{"formula": "Zr4Ge3Si", "sg": "Pm", "xc": "r²SCAN", "mean net atomic charge of Zr from Bader analysis [e]": 1.35, "mean net atomic charge of Ge from Bader analysis [e]": -1.35, "mean net atomic charge of Si from Bader analysis [e]": -1.34}